{"compound": "Ti₄Al", "space_group": "I4/mmm, No. 139", "method": "vdW-DF2", "density of states within about 0.2 eV of the Fermi level [states/eV per atom]": 1.351}
{"compound": "MnPtPdSn", "space_group": "F4̄3m, No. 216", "system": "at p = 4 GPa", "method": "DFT-LDA", "density of states within about 0.2 eV of the Fermi level [states/eV per atom]": 0.532, "mean Fermi velocity [10⁵ m/s]": 5.562, "spin polarisation near the Fermi level [%]": -26.69, "largest spin moment on one atom [μB]": 3.640}
{"compound": "CTe2", "space_group": "P42/mnm", "system": "at 3 GPa", "method": "DFT-LDA", "remark": "doubtful: it relaxed to a cell whose proportions differ from the given one's by over 8%", "density of states within about 0.2 eV of the Fermi level [states/eV per atom]": 0.109}
{"compound": "Ag₂CdPbO₄", "space_group": "P2/m, No. 10", "method": "DFT (PBEsol)", "remark": "doubtful: it relaxed to a cell whose proportions differ from the given one's by over 8%", "density of states within about 0.2 eV of the Fermi level [states/eV per atom]": 0.210}
{"compound": "Pd₃IrGe₄", "space_group": "C2/m, No. 12", "system": "in the Co₃IrGe₄ lattice", "method": "HSE06 hybrid DFT", "density of states within about 0.2 eV of the Fermi level [states/eV per atom]": 0.249}
{"compound": "ordered MoS₀.₅Te₁.₅", "space_group": "Pm, No. 6", "method": "vdW-DF", "density of states within about 0.2 eV of the Fermi level [states/eV per atom]": 0.321}
{"compound": "PtAuPb2", "space_group": "R-3m", "method": "DFT (PBEsol)", "density of states within about 0.2 eV of the Fermi level [states/eV per atom]": 0.431, "mean Fermi velocity [10⁵ m/s]": 10.44, "energy relative to the P-3m1 structure [meV/atom]": 136.3}
{"compound": "Hf₂Mo", "space_group": "C2/m, No. 12", "system": "in the Ti₂Mo lattice", "method": "HSE06 hybrid DFT", "density of states within about 0.2 eV of the Fermi level [states/eV per atom]": 0.608}
{"compound": "Ba2CuO3", "space_group": "Immm", "system": "-2.4% biaxial strain in the (001) plane, other dimensions held", "method": "DFT-LDA", "density of states within about 0.2 eV of the Fermi level [states/eV per atom]": 0.117}
{"compound": "VWCN", "space_group": "P3m1, No. 156", "system": "+1.6% axial strain along [11̄00] at fixed cross-section", "method": "r2SCAN meta-GGA", "density of states within about 0.2 eV of the Fermi level [states/eV per atom]": 0.548, "energy relative to the unstrained cell [meV/atom]": 4.201, "uniaxial stress, positive in tension [GPa]": 8.356}
{"compound": "Fe5Pt4Ni", "space_group": "Pmmm", "system": "+1.2% biaxial strain in the (001) plane", "method": "r2SCAN meta-GGA", "density of states within about 0.2 eV of the Fermi level [states/eV per atom]": 0.619, "spin polarisation near the Fermi level [%]": -57.08, "largest spin moment on one atom [μB]": 3.307, "energy relative to the unstrained cell [meV/atom]": 4.771, "mean in-plane stress, positive in tension [GPa]": 4.384}
{"compound": "Sc2SbS", "space_group": "R-3m", "system": "on the lattice of Sc2BiS", "method": "SCAN", "density of states within about 0.2 eV of the Fermi level [states/eV per atom]": 0.467, "mean Fermi velocity [10⁵ m/s]": 4.734}
{"compound": "Zr2CoPd3Ge3", "space_group": "Amm2", "method": "HSE06 hybrid DFT", "density of states within about 0.2 eV of the Fermi level [states/eV per atom]": 0.471}
{"compound": "Nb₄W₅", "space_group": "P3̄m1, No. 164", "method": "optB88-vdW", "density of states within about 0.2 eV of the Fermi level [states/eV per atom]": 0.534}
{"compound": "Nb₃Cr₂", "space_group": "P4/mmm, No. 123", "system": "in the W₃Cr₂ lattice", "method": "WC", "density of states within about 0.2 eV of the Fermi level [states/eV per atom]": 0.842}
{"compound": "Sr4Tl2Ge2BiAs", "space_group": "Pm", "method": "WC", "density of states within about 0.2 eV of the Fermi level [states/eV per atom]": 0.137}
{"compound": "MnFe₂PdNi₂", "space_group": "P4mm, No. 99", "method": "r²SCAN-L", "density of states within about 0.2 eV of the Fermi level [states/eV per atom]": 0.702, "spin polarisation near the Fermi level [%]": -59.66, "largest spin moment on one atom [μB]": 3.715}
{"compound": "Hf₂Rh₃", "space_group": "I4/mmm, No. 139", "method": "DFT-LDA", "density of states within about 0.2 eV of the Fermi level [states/eV per atom]": 0.596}
{"compound": "MgHg2ZnO4", "space_group": "Pmm2", "method": "PBEsol+D3", "density of states within about 0.2 eV of the Fermi level [states/eV per atom]": 0.127}
{"compound": "TiIr₃Ga₂", "space_group": "P4/mmm, No. 123", "system": "at p = 5 GPa", "method": "r²SCAN+SOC", "density of states within about 0.2 eV of the Fermi level [states/eV per atom]": 0.330}
{"compound": "Na₂RuBr₆", "space_group": "R3̄, No. 148", "system": "in the Ag₂RuBr₆ lattice", "method": "rev-vdW-DF2", "density of states within about 0.2 eV of the Fermi level [states/eV per atom]": 0.554, "spin polarisation near the Fermi level [%]": -96.13, "largest spin moment on one atom [μB]": 1.328}
{"compound": "Hg₂SiGe₂", "space_group": "Cm, No. 8", "system": "in the Sn₂SiGe₂ lattice", "method": "WC", "density of states within about 0.2 eV of the Fermi level [states/eV per atom]": 0.439}
{"compound": "Ni₄Cu₃", "space_group": "I4/mmm, No. 139", "system": "under biaxial strain of +0.75% in the (001) plane", "method": "r2SCAN meta-GGA", "density of states within about 0.2 eV of the Fermi level [states/eV per atom]": 0.922, "spin polarisation near the Fermi level [%]": -62.81, "largest spin moment on one atom [μB]": 0.663, "energy relative to the unstrained cell [meV/atom]": 0.649, "mean in-plane stress, positive in tension [GPa]": 1.277}
{"compound": "ordered HgGa₁.₅Al₀.₅In", "space_group": "Immm, No. 71", "method": "DFT (PBEsol)", "density of states within about 0.2 eV of the Fermi level [states/eV per atom]": 0.358}